First-principles data

iron (Im$\bar{3}$m), decohesion at a (100) layer of interstitial hydrogen atoms, Γ_H = 3.22 nm⁻² (1 per 4 primitive 2D cells), cell charge q = 0, cut between atomic planes spaced by 1.39 Å, post-cleavage state with H on the geometry-optimized surface / DFT (PBEsol) / work function φ (of the face with H): 4.0 eV
nickel (Fm$\bar{3}$m), (553) slab, unreconstructed (111) vicinal / RPBE on rescaled PBEsol geometries (remark: not checked against measurements) / work function φ: 4.6 eV [measured: Ni (Fm-3m): work function 5.03 eV (Richardson plot, bulk metal, thermionic emission)]